Formula & Space group & System & Functional & Remark & Highest phonon wavenumber at q = 0 (without LO–TO splitting) [cm^-1] \\
\hline
GeSi4Sn & P3m1, no. 156 & ε_[0001] = +0.8%, uniaxial & r2SCAN meta-GGA & without LO-TO splitting & 486 \\
C6Si5Ta & P3m1, no. 156 & - & r2SCAN meta-GGA & without LO-TO splitting & 901 \\